DFT results

crystal  space group  functional  static dielectric constant
rhombohedral Lu₂W₃O₁₂ (lutetium tungstate)  R3̄c  DFT-r2SCAN  5.9
orthorhombic Ba₂Hg(BO₃)₂  Pnnm  r2SCAN0  6.9
hexagonal Ca₂MgSiF₂  P6₃/mmc  DFT-r2SCAN  26.8
ZnAlON  I41md  r2SCANh  22.1